DFT results

We ran r2SCAN with HSE06's shift on amorphous 80.2SiO2·19.8Y2O3 (remark: a learned potential made the glass) and found that its calculated Tauc gap is 6.475 eV and its refractive index at 633 nm is 1.663.
We ran r2SCAN+rVV10 on amorphous La0.48Hf0.25Al0.17Mg0.1O0.977N0.399 (remark: a learned potential made the glass) and found that its density is 6.469 g/cm³, its Young's modulus is 99.367 GPa, its mean coordination of the cations is 5.616, its mean bond length is 2.284 Å and its formation energy is -2.918 eV/atom.